| formula | case | method | remark | final-state energy relative to the isolated neutral passivated site and gas-phase H2O [eV] |
|---|---|---|---|---|
| gallium dangling bond back-bonded to three nitrogen atoms near the interface of Al2O3 with the (0001) surface of Al0.25Ga0.75N | 0.9 Å into the Al0.25Ga0.75N from interface 1, the Ga face, (0001), of Al0.25Ga0.75N against Al2O3, total charge 0, reaction: among the atoms of Ga-F + H2O, a step that breaks Ga-F, O-Al, Al-F and O-H and forms O-H, Al-O and Al-F | RPBE | one path at one site in one model; not checked against measurements | 1.15 |